| Compound | System | Functional | Remark | Shortest bond from adsorbate Se to surface Ir [Å] |
|---|---|---|---|---|
| H2Se adsorbed on the bare (111) facet of Ir | coverage 0.98 per nm², intact | RPBE | at best metastable, as a reacted form is lower in r2SCAN+rVV10 | 2.50 |